Calculated properties

Formula	Space group	System	Functional	Remark	Result
Sr6S5Se	C2/m, no. 12	lutetium substitutional on strontium (LuSr) (site 1 of 2), substitution level 1/24	DFT (r2SCAN)	doubtful	substitution energy 1.17 eV
La2PdZn4Ga3	P-4m2, no. 115	neutral zinc interstitial (Zn_{i}), 30-atom host supercell, chemical potentials taken from the elemental phases	PET-OMat-S (machine-learned potential)	-	defect formation energy 1.01 eV
Ti2PSb	P63/mmc	Cd substituting for Sb, 25% Cd	r2SCAN+rVV10	-	density of states within about 0.4 eV of the Fermi level 0.552 states/eV per atom
Li4SeO5	C2/c	(001) surface, 3.9 Å film	hybrid DFT (HSE06)	-	mean distance to the nearest neighbour 1.780 Å; distance between the film's outermost nuclei 2.628 Å; shortest distance between two atoms 1.689 Å
Pt3B2	R-3c, no. 167	-	DFT (r2SCAN)	-	lattice constant a 5.911 Å; lattice constant c 12.18 Å; density 16.41 g/cm³; mean distance to the nearest neighbour 2.160 Å; mean distance from Pt to its 4 nearest neighbours 2.213 Å
ZrTi6Sb6	P6/mmm, no. 191	magnesium substitutional on titanium (MgTi), substitution level 1/12	DFT (r2SCAN)	-	lattice constant a 5.684 Å; lattice constant c 9.352 Å; mean distance from the doped site to its 10 nearest neighbours 2.884 Å; change in volume per atom 0.891 %
Rb2NaIrBr6	P-3m1	-	DFT-PBEsol	-	hole mass (harmonic mean over directions) 2.483 m_e; shear modulus (Hill average) 5.30 GPa; Young's modulus (Hill average) 13.33 GPa; elastic constant C11 22.98 GPa; elastic constant C12 6.95 GPa
Ta2Nb2Ir5	Immm, no. 71	-	r2SCAN+SOC	doubtful: it includes the strain energy of another functional's geometry	energy of formation -0.60 eV per atom